Computed values

Compound, Symmetry, Case, Method, Remark, Ideal tensile strength (first peak of the true stress) [GPa], Engineering tensile strain at the peak stress [%], Change in the ideal tensile strength from the pure host's [%]
Si, Fd-3m, "periodically ordered alloy containing 1 Ge_Si per 8 Si lattice sites, P-43m Si7Ge cell, zero net charge, [111] tensile loading, transverse and shear stresses relaxed", r2SCAN meta-GGA, not checked against measurements; earlier instabilities weren't tested, 20.5, 18.8, -4.1